crystal & space group & theory & remark & result \\
\hline
As2O5 & P41212 & HSE06 hybrid DFT & - & calculated lowest direct bandgap 3.79 eV; calculated energy gap including spin-orbit interaction 3.79 eV \\
T′-CuSm2O4 & I4/mmm & r2SCAN meta-GGA & - & crystal density 7.77 g/cm³; signed distance to the hull of all other phases (positive above) -15 meV/atom \\
copper vanadium fluoride CuVF6 & P-1 & HSE06 hybrid DFT & - & calculated VBM–CBM gap 3.41 eV \\
palladium germanide Pd3Ge4 & R-3m & r2SCAN+rVV10 & - & formation energy per atom -0.24 eV per atom \\
lanthanum palladium sulfide LaPd3S4 & Pm-3n & r2SCAN meta-GGA & - & logarithmic average phonon frequency ω_log 13.9 meV; defect-free London length λL with the r2SCAN functional 96 nm; intrinsic coherence length ξ0 from r²SCAN 563 nm; r2SCAN-calculated λ × mean-squared phonon energy 189 meV² \\
intermetallic Sc4Mg3Fe & P4/mmm & r2SCAN meta-GGA & - & crystal density 2.95 g/cm³; signed distance to the hull of all other phases (positive above) 37 meV/atom; cohesive energy per atom 3.26 eV per atom; total density of states (TDOS) at EF 0.78 per eV per atom \\
NbTlB2O6 & Pna21 & r2SCAN with the gap of HSE06, with independent particles & - & largest principal refractive index in the long-wavelength limit 1.95; Wemple–DiDomenico oscillator energy 8.3 eV \\
K3SiF7 & P4/mbm & r2SCAN+rVV10 & - & volume per atom 14.2 Å³ per atom \\
InSbTe3 & R3m & r2SCAN+rVV10 & - & formation energy per atom -0.26 eV per atom \\
silver cadmium aluminum telluride AgCd2AlTe4 & I-42m & r2SCAN+rVV10 & - & r2SCAN phonon thermal conductivity in the a direction at 300 K from Boltzmann transport theory 2.14 W/m-K; lattice thermal conductivity along the b axis at 300 K (BTE, r2SCAN) 2.14 W/m-K; c-axis lattice thermal conductivity at 300 K from the Boltzmann transport equation with r2SCAN 2.16 W/m-K; Λ at κ_cum/κL = 0.5 (r2SCAN phonon BTE, 300 K) 94.1 nm; average lattice thermal conductivity κL at 300 K without isotope scattering (Boltzmann transport equation, r2SCAN) 2.16 W/m-K; relative weight of four-phonon processes in the scattering of heat-conducting phonons at 300 K (r2SCAN Boltzmann transport) 26.8 % \\
hafnium zirconium oxide Hf2ZrO & Cc & r2SCAN meta-GGA & - & bulk modulus B 152 GPa \\
TiOF & Pmn21 & rev-vdW-DF2 & the magnetic order is undecided & maximum magnetic moment on an individual atom 0.66 Bohr magnetons; saturation magnetic polarisation Js 0.34 T; absolute value of the spin polarization at EF 100 %; magnetic energy difference ΔE = E_other − EFM (lowest-energy other order) 2 meV per magnetic atom \\